crystal; symmetry; functional; K0 [GPa]
LaSc5Ag4; P4/mmm; r2SCAN meta-GGA; 66
Ga3Ti2; No. 83; r2SCAN meta-GGA; 119
LaAu4ZnAl2; R-3m; r2SCAN meta-GGA; 107
Nb2Ga5; P4/mbm; r2SCAN meta-GGA; 121